First-principles data

Crystal, Symmetry, System, Theory, Remark, Result
Cu, Fm-3m, "Co-Ti pair (Co on Cu's site and Ti on Cu's site), 108-site supercell, 4.39 Å apart, on lattice sites 4.37 Å apart, sharing 2 host neighbours", r2SCAN, -, change in the relaxation volume on pairing -0.2 Å³; largest displacement of a host atom 0.04 Å; Bader charge of Co 0.19 e; shortest Co-Cu distance 2.52 Å; displacement of Co off the lattice site 0.01 Å; Bader charge of Ti 1.39 e
4H-carborundum, -, "Si-site vanadium paired with C-site P, 4H polytype, charge 0, C3v symmetry, atom: the defect's P, with 3 Si and 1 V as neighbours", RPBE at r²SCAN's lattice, -, "single-atom (Einstein) wavenumber (stiffest axis, with all other atoms held) 447 cm-1"
diamond cubic elemental silicon, Fd-3m, "substitutional Se atom paired with a substitutional S atom, most stable geometry for each charge state", HSE06, -, transition level above valence band (+1/0) 1.02 eV; pressure coefficient of the transition level's height above the valence band (+1/0) -11 meV/GPa; pressure coefficient of the transition level's depth below the conduction band (+1/0) -7 meV/GPa
an O vacancy with added H near the interface of SiO2 on the polar faces of GaN, -, "2.5 Å into the amorphous SiO2 from interface 1, the Ga face, (0001), of GaN against SiO2", r2SCAN, one site in one model; the defect moves or rebonds away from this site; the passivant doesn't stay bonded at the defect; not checked against measurements, binding energy (positive if bound) relative to interstitial H 3.9 Å into the amorphous SiO2 (Fermi level at the VBM of GaN) -0.62 eV